Calculated properties

1. wurtzite AlN in P63mc, Y on Al's site next to a vacancy of N, charge 0, spin 1/2, about Cs symmetry, nucleus: Al with 3 N at 1.87 to 1.92 Å, 2.93 Å from the atom with the most spin: DD-PBE0 on HSE06 geometries (remark: the isotropic part lacks core polarization) isotropic ²⁷Al hyperfine coupling a 271 MHz, axial ²⁷Al hyperfine coupling b (A∥ = a + 2b) 24.2 MHz
2. α-Al2O3 in R-3c, Cl on O's site next to F on O's site, charge -1, spin 1/2, about C1 symmetry, nucleus: Al with 1 F at 1.80 Å, 2 O at 1.87 to 1.94 Å and 1 Cl at 2.43 Å, part of the defect and with the most spin: r²SCAN on HSE06 geometries (remark: this charge is never the stable one; the isotropic part lacks core polarization) isotropic ²⁷Al hyperfine coupling a 49.7 MHz, axial ²⁷Al hyperfine coupling b (A∥ = a + 2b) 45.3 MHz